Computed values

In₄AlN₃Sb₂ (space group Imm2) / r2SCAN / theoretical E_g 0.0 eV
Ga5AlAs4Sb2 (space group P3m1) / CAM-B3LYP / theoretical E_g 2.9 eV
Ge3Se4O2 (space group P1), +2.4% biaxial strain in the (010) plane, other dimensions held / HSE06 / theoretical E_g 2.1 eV
TiZr₂S₂Se₄ (space group C2/m), +1.5% biaxial strain in the (010) plane / HSE06+D3(BJ) / theoretical E_g 0.8 eV
MgCd₃Te₄ (space group P4̄3m) / HSE06 / theoretical E_g 1.9 eV
TiAuGa (space group F-43m) / r2SCAN / theoretical E_g 0.8 eV
rhombohedral BaBiO₃ / HSE12s / theoretical E_g 1.0 eV
Cd₄Pd₂GaAl (space group P6̄m2) / HSE06 / theoretical E_g 0.0 eV